r2SCAN with half a core hole gives an O atom (of a hydroxyl; neighbours Ga at 1.88 Å (which has 4 O), Ga at 2.08 Å (5 O); H at 0.977 Å; 0.98 Å from the defect) at interstitial H (charge +1; as a hydroxyl; nearest metals Ga at 2.4 Å, Ga at 2.5 Å, Ga at 2.5 Å, Ga at 2.7 Å and Ga at 2.8 Å) in Ga2O3 in the amorphous state (1 eV broadening, energies calibrated against the measured ZnO peak) (remark: such values missed their lab check; a learned potential made the glass) a rising-edge energy at 0.25 Mb in the O K-edge absorption spectrum of 533.83 eV, a normalized first moment of the O K-edge XAS spectrum over 528–548 eV of 540.47 eV and a X-ray energy at which the O K-edge absorption has its only peak of 540.1 eV.

LAK with a full core hole on r2SCAN geometries gives an O atom (neighbours Zn at 1.85 Å (which has 3 O), Ga at 1.90 Å (5 O), Ga at 1.95 Å (4 O); 3.53 Å from the defect) at an O vacancy (charge 0; the missing O was bonded to 1 In, 1 Ga and 1 Zn; nearest metals Ga at 1.5 Å, In at 1.9 Å, Zn at 3.0 Å, Zn at 3.4 Å and Zn at 3.7 Å) in a-InGaZnO4 at a low density of 5.24 g/cm³ (1 eV broadening, energies calibrated against the measured ZnO peak) (remark: such values missed their lab check; a learned potential made the glass) a rising-edge energy at 0.25 Mb in the O K-edge absorption spectrum of 532.03 eV, a normalized first moment of the O K-edge XAS spectrum over 528–548 eV of 538.66 eV, an energy position of peak 1 of 4 in the O K-edge X-ray absorption near-edge structure of 534.1 eV, a photon energy of O K-edge absorption peak 2 of 4 of 535.3 eV, an O K-edge absorption peak energy (3rd of 4 peaks) of 538.1 eV and a position of the 4th of 4 absorption peaks at the O K edge of 544.4 eV.

LAK with a full core hole on r2SCAN geometries gives an O atom (neighbours In at 2.17 Å (which has 6 O), In at 2.23 Å (5 O), In at 2.23 Å (5 O), In at 2.27 Å (6 O)) in amorphous InGaZnO_x (In/Ga/Zn molar ratio 10/1/1) (defect-free quenched configuration #4, spectral broadening 1 eV, measured ZnO peak used as the energy calibration standard) (remark: such values missed their lab check; a learned potential made the glass) a rising-edge energy at 0.25 Mb in the O K-edge absorption spectrum of 530.93 eV, a normalized first moment of the O K-edge XAS spectrum over 528–548 eV of 538.29 eV, an energy position of peak 1 of 2 in the O K-edge X-ray absorption near-edge structure of 532.7 eV and a photon energy of O K-edge absorption peak 2 of 2 of 538.2 eV.

r2SCAN with half a core hole predicts that an O atom (neighbours Ga at 1.84 Å (which has 4 O), Zn at 1.94 Å (4 O), In at 2.03 Å (6 O)) in amorphous InGaZnO_x (In/Ga/Zn molar ratio 2/1/1) (defect-free quenched configuration #3, spectral broadening 1 eV, measured ZnO peak used as the energy calibration standard) (remark: such values missed their lab check; a learned potential made the glass) has a rising-edge energy at 0.25 Mb in the O K-edge absorption spectrum of 532.08 eV, a normalized first moment of the O K-edge XAS spectrum over 528–548 eV of 539.12 eV and a X-ray energy at which the O K-edge absorption has its only peak of 538.7 eV.

LAK with a full core hole on r2SCAN geometries gives an O atom (neighbours In at 2.05 Å (which has 5 O), In at 2.09 Å (5 O), In at 2.17 Å (5 O); 2.78 Å from the defect) at an O vacancy (charge +2; the missing O was bonded to 4 In; nearest metals In at 2.1 Å, In at 2.2 Å, In at 2.9 Å, In at 3.0 Å and In at 3.9 Å) in In2O3 in the amorphous state (1 eV broadening, energies calibrated against the measured ZnO peak) (remark: such values missed their lab check; a learned potential made the glass) a rising-edge energy at 0.25 Mb in the O K-edge absorption spectrum of 531.18 eV, a normalized first moment of the O K-edge XAS spectrum over 528–548 eV of 538.21 eV, an energy position of peak 1 of 4 in the O K-edge X-ray absorption near-edge structure of 532.8 eV, a photon energy of O K-edge absorption peak 2 of 4 of 537.5 eV, an O K-edge absorption peak energy (3rd of 4 peaks) of 540.1 eV and a position of the 4th of 4 absorption peaks at the O K edge of 542.5 eV.

r2SCAN with a full core hole predicts that the O atom (of those within 4 Å) whose 1s level changes most at an O vacancy (charge 0) in amorphous In-Zn oxide (In:Zn = 1:1) (remark: such values missed their lab check; a learned potential made the glass; some sites may ionize in a larger cell; some sites aren't minima in HSE06; some sites include a lasting rearrangement of the glass) has an average oxygen K-edge X-ray absorption threshold of 15 sites, taken where the cross section reaches 0.25 Mb with 1 eV broadening and calibration against the measured peak of ZnO of 531.40 eV, a min E_onset of the O K edge (15 sites, σ_abs = 0.25 Mb, broadening 1 eV, aligned to exp. ZnO peak) of 530.77 eV, an O K-edge onset (σ = 0.25 Mb, 1 eV broadening, calibrated to expt. ZnO peak, max. of 15 sites) of 532.25 eV, a standard deviation (1σ) of the O K-edge absorption onset over 15 sites of 0.38 eV, an O K-edge absorption onset averaged over the 5 sites bonded to 2 In and 2 Zn (0.25 Mb threshold, 1 eV broadening, calibrated to the measured ZnO peak) of 531.33 eV and an O K-edge absorption onset averaged over the 5 sites bonded to 1 In and 3 Zn (0.25 Mb threshold, 1 eV broadening, calibrated to the measured ZnO peak) of 531.73 eV.

r2SCAN with half a core hole gives an O atom (neighbours In at 2.03 Å (which has 6 O), In at 2.07 Å (5 O), In at 2.08 Å (5 O)) in amorphous InGaZnO_x (In/Ga/Zn molar ratio 4/2/3) (defect-free quenched configuration #1, spectral broadening 1 eV, measured ZnO peak used as the energy calibration standard) (remark: such values missed their lab check; a learned potential made the glass) a rising-edge energy at 0.25 Mb in the O K-edge absorption spectrum of 531.29 eV, a normalized first moment of the O K-edge XAS spectrum over 528–548 eV of 538.79 eV, an energy position of peak 1 of 2 in the O K-edge X-ray absorption near-edge structure of 533.3 eV and a photon energy of O K-edge absorption peak 2 of 2 of 540.2 eV.

r2SCAN with half a core hole predicts that an O atom (of a hydroxyl; neighbours Zn at 2.04 Å (which has 5 O), Zn at 2.05 Å (4 O), In at 2.14 Å (5 O); H at 0.991 Å; 0.99 Å from the defect) at interstitial H (charge +1; as a hydroxyl; nearest metals In at 2.5 Å, Zn at 2.5 Å, Zn at 2.5 Å, Zn at 2.7 Å and In at 2.8 Å) in amorphous InGaZnO_x (In/Ga/Zn molar ratio 1/1/4) (1 eV broadening, energies calibrated against the measured ZnO peak) (remark: such values missed their lab check; a learned potential made the glass; includes a lasting rearrangement of the glass) has a rising-edge energy at 0.25 Mb in the O K-edge absorption spectrum of 533.82 eV, a normalized first moment of the O K-edge XAS spectrum over 528–548 eV of 540.27 eV, an energy position of peak 1 of 3 in the O K-edge X-ray absorption near-edge structure of 536.6 eV, a photon energy of O K-edge absorption peak 2 of 3 of 540.3 eV and an O K-edge absorption peak energy (3rd of 3 peaks) of 546.3 eV.

r2SCAN with a full core hole predicts that an O atom (neighbours Ga at 1.80 Å (which has 4 O), In at 2.06 Å (4 O), Zn at 2.06 Å (5 O); 3.22 Å from the defect) at an O vacancy (charge 0; the missing O was bonded to 3 In and 1 Ga; nearest metals Ga at 1.6 Å, In at 1.8 Å, In at 2.4 Å, In at 2.7 Å and In at 3.4 Å) in amorphous In-Ga-Zn oxide (In:Ga:Zn = 3:1:1) (1 eV broadening, energy scale calibrated to ZnO's measured peak) (remark: such values missed their lab check; a learned potential made the glass) has a rising-edge energy at 0.25 Mb in the O K-edge absorption spectrum of 531.60 eV, a normalized first moment of the O K-edge XAS spectrum over 528–548 eV of 538.67 eV, an energy position of peak 1 of 3 in the O K-edge X-ray absorption near-edge structure of 535.1 eV, a photon energy of O K-edge absorption peak 2 of 3 of 540.4 eV and an O K-edge absorption peak energy (3rd of 3 peaks) of 542.7 eV.

LAK with a full core hole on r2SCAN geometries predicts that an O atom (of a hydroxyl; neighbours Zn at 1.99 Å (which has 4 O), Zn at 2.03 Å (4 O), Zn at 2.09 Å (4 O); H at 0.967 Å; 0.97 Å from the defect) at interstitial H (charge +1; as a hydroxyl; nearest metals Zn at 2.5 Å, Zn at 2.5 Å, Zn at 2.5 Å, Ga at 3.2 Å and Ga at 3.2 Å) in amorphous InGaZnO_x (In/Ga/Zn molar ratio 1/2/1) (1 eV broadening, energies calibrated against the measured ZnO peak) (remark: such values missed their lab check; a learned potential made the glass) has a rising-edge energy at 0.25 Mb in the O K-edge absorption spectrum of 533.36 eV, a normalized first moment of the O K-edge XAS spectrum over 528–548 eV of 539.32 eV, an energy position of peak 1 of 2 in the O K-edge X-ray absorption near-edge structure of 536.5 eV and a photon energy of O K-edge absorption peak 2 of 2 of 544.1 eV.

r2SCAN with half a core hole gives an O atom (neighbours Zn at 1.97 Å (which has 4 O), In at 2.11 Å (5 O), In at 2.16 Å (6 O), In at 2.52 Å (6 O)) in amorphous InGaZnO_x (In/Ga/Zn molar ratio 5/1/3) (defect-free quenched configuration #1, spectral broadening 1 eV, measured ZnO peak used as the energy calibration standard) (remark: such values missed their lab check; a learned potential made the glass) a rising-edge energy at 0.25 Mb in the O K-edge absorption spectrum of 531.43 eV, a normalized first moment of the O K-edge XAS spectrum over 528–548 eV of 538.36 eV, an energy position of peak 1 of 4 in the O K-edge X-ray absorption near-edge structure of 533.1 eV, a photon energy of O K-edge absorption peak 2 of 4 of 535.9 eV, an O K-edge absorption peak energy (3rd of 4 peaks) of 540.0 eV and a position of the 4th of 4 absorption peaks at the O K edge of 545.5 eV.

LAK with a full core hole on r2SCAN geometries gives an O atom (neighbours Ga at 1.82 Å (which has 4 O), Ga at 1.84 Å (4 O), Zn at 2.12 Å (4 O); 2.24 Å from the defect) at an O vacancy (charge +2; the missing O was bonded to 1 Ga and 3 Zn; nearest metals Zn at 1.9 Å, Zn at 2.4 Å, Ga at 2.8 Å, Zn at 3.0 Å and Zn at 3.1 Å) in amorphous In-Ga-Zn oxide (In:Ga:Zn = 1:3:6) (1 eV broadening, energy scale calibrated to ZnO's measured peak) (remark: such values missed their lab check; a learned potential made the glass) a rising-edge energy at 0.25 Mb in the O K-edge absorption spectrum of 532.14 eV, a normalized first moment of the O K-edge XAS spectrum over 528–548 eV of 538.64 eV, an energy position of peak 1 of 4 in the O K-edge X-ray absorption near-edge structure of 534.5 eV, a photon energy of O K-edge absorption peak 2 of 4 of 537.1 eV, an O K-edge absorption peak energy (3rd of 4 peaks) of 538.3 eV and a position of the 4th of 4 absorption peaks at the O K edge of 542.4 eV.

LAK with a full core hole on r2SCAN geometries gives an O atom (neighbours Ga at 1.87 Å (which has 5 O), Ga at 1.90 Å (4 O), Zn at 1.98 Å (4 O); 3.96 Å from the defect) at an O vacancy (charge +2; the missing O was bonded to 1 In, 1 Ga and 1 Zn; nearest metals In at 2.2 Å, Ga at 2.5 Å, Zn at 2.7 Å, Zn at 3.0 Å and Ga at 3.8 Å) in amorphous In-Ga-Zn oxide (In:Ga:Zn = 1:3:2) (1 eV broadening, energy scale calibrated to ZnO's measured peak) (remark: such values missed their lab check; a learned potential made the glass; includes a lasting rearrangement of the glass) a rising-edge energy at 0.25 Mb in the O K-edge absorption spectrum of 532.28 eV, a normalized first moment of the O K-edge XAS spectrum over 528–548 eV of 538.80 eV, an energy position of peak 1 of 2 in the O K-edge X-ray absorption near-edge structure of 534.4 eV and a photon energy of O K-edge absorption peak 2 of 2 of 541.7 eV.

LAK with a full core hole on r2SCAN geometries gives an O atom (neighbours Ga at 1.84 Å (which has 4 O), Ga at 1.90 Å (5 O), In at 2.34 Å (6 O)) in amorphous In-Ga-Zn oxide (In:Ga:Zn = 2:2:1) (defect-free, quenched sample 1, 1 eV broadening, energy scale calibrated to ZnO's measured peak) (remark: such values missed their lab check; a learned potential made the glass) a rising-edge energy at 0.25 Mb in the O K-edge absorption spectrum of 532.33 eV, a normalized first moment of the O K-edge XAS spectrum over 528–548 eV of 538.23 eV, an energy position of peak 1 of 2 in the O K-edge X-ray absorption near-edge structure of 534.1 eV and a photon energy of O K-edge absorption peak 2 of 2 of 536.7 eV.

r2SCAN with half a core hole predicts that an O atom (neighbours Ga at 1.90 Å (which has 5 O), In at 2.01 Å (5 O), In at 2.07 Å (6 O)) in amorphous InGaZnO_x (In/Ga/Zn molar ratio 4/1/1) (defect-free quenched configuration #3, spectral broadening 1 eV, measured ZnO peak used as the energy calibration standard) (remark: such values missed their lab check; a learned potential made the glass) has a rising-edge energy at 0.25 Mb in the O K-edge absorption spectrum of 531.76 eV, a normalized first moment of the O K-edge XAS spectrum over 528–548 eV of 538.66 eV, an energy position of peak 1 of 3 in the O K-edge X-ray absorption near-edge structure of 534.4 eV, a photon energy of O K-edge absorption peak 2 of 3 of 537.7 eV and an O K-edge absorption peak energy (3rd of 3 peaks) of 546.9 eV.